Compound, Space group, System, Functional, Result
rhombohedral Sc4Pt3Ag, #166, "W_Sc (8-fold site), sublattice concentration 1/16", hybrid DFT (HSE06), substitution energy 3.71 eV
tetragonal Cr2B, #140, -, PBEsol+DMFT, maximum PM-phase persistent d-shell moment 0.198 Bohr magnetons; max. instantaneous d moment 1.911 Bohr magnetons; m*/m_band 1.250